Computed values

With PET-MAD-S 1.6 (machine-learned potential), we obtain for Ba2Pd6SiAs (space group No. 166) a bulk elastic modulus of 97 GPa.
Calculations on a slab model of the (101) surface of MgTi2Ir2 (film thickness ~11 Å, plane indexed on the ordered lattice, Co replacing the outermost Ir atoms) with optB88-vdW yield an electron work function of 3.82 eV.
Calculations on Te substituting for S (site 2 of 4) in Zr2TiSnS8 (space group P2/m) (1 in 16) with rVV10 yield a N(E) within ~0.4 eV of EF of 0.190 states/eV per atom.
Calculations on AgRhF4 (space group No. 15) with HSE yield a calculated largest spacing between adjacent energy levels near the Fermi level of 3.030 eV and a calculated energy gap between occupied and unoccupied states of 3.030 eV.
With LDA, we obtain for a neutral Cu interstitial in Ag7Cu2 (space group R-3) (36-atom cell, Cu-rich) (remark: doubtful: it includes the strain energy of another functional's geometry) a defect formation energy of 0.82 eV.
With r²SCAN+rVV10, we obtain for Sb substituting for Se (site 4 of 4) in YSeF (space group P21/m) (1 in 16) a total spin magnetic moment of the cell of 1 μB and a maximum local spin moment of 0.422 μB.
Calculations on a neutral Mn vacancy defect in MnCo2Sn (space group No. 123) (32-atom supercell, referenced to the pure elements) with PET-OMat-S (machine-learned potential) yield a defect formation energy of 2.01 eV.
Calculations on Ba2SrZn2Ga2 (space group No. 166) with optB88-vdW (remark: doubtful: it includes the strain energy of another functional's geometry) yield a formation energy of -0.37 eV per atom.
Calculations on the (010) surface of Sc3NiZn2 (space group Cmmm) (6.9 Å film) with r²SCAN yield a ⟨dNN⟩ of 2.752 Å, a film thickness t from the outermost nuclear positions of 4.560 Å and a smallest interatomic separation of 2.701 Å.
Calculations on a neutral Zn vacancy defect (site 2 of 5) in Cd2Zn5S6Se (space group No. 160) (42-atom supercell, referenced to the pure elements) with PET-OMat-S (machine-learned potential) yield a defect formation energy of 3.68 eV.
With BEEF-vdW, we obtain for Re incorporated on the Ta sublattice (site 3 of 3) in 4H(a)-TaSe2 (1 in every 12 substituted) a N(E) within ~0.4 eV of EF of 0.618 states/eV per atom.
With r²SCAN+D3(BJ), we obtain for Hf2PtS2Se4 (space group Cm) a formation energy of -1.22 eV per atom.
With GGA-PBEsol, we obtain for the (010) facet of TiCo6Al5 (space group No. 65) (6.0 Å thick) an electron work function of 4.93 eV.
Calculations on a neutral Cu-on-Cd antisite in YbCu4Cd (space group F-43m) (24-atom cell) with r²SCAN yield an average nearest-neighbor outward relaxation at the defect site of -0.029 Å and a max. displacement of host atoms of 0.066 Å.
With GGA-PBEsol, we obtain for Cd incorporated on the Ag sublattice in AgNO3 (space group No. 167) (1 in every 6 substituted) a substitutional energy of -0.70 eV.
With M06-SX, we obtain for Se incorporated on the S sublattice in AgPS (space group No. 62) (1 in every 8 substituted) a calculated largest spacing between adjacent energy levels near the Fermi level of 0.973 eV and a calculated energy gap between occupied and unoccupied states of 0.973 eV.